[DFT-PBEsol] M'-YTaO4 [P2/c], (010) surface, 5.4 Å film: CBM depth below vacuum = 3.01 eV
[DFT-PBE] K₂Sn₂AsSb(112̄0) slab [P3m1, #156], 4.3 Å film: CBM depth below vacuum = 2.46 eV
[r2SCAN0] chalcopyrite CuAlSe₂(110) slab, 8.0 Å film: CBM depth below vacuum = 3.36 eV
[PBE+D3(BJ)] BiSbSeTe₂ [P2/m, #10], 2D form, 2 layers: CBM depth below vacuum = 4.47 eV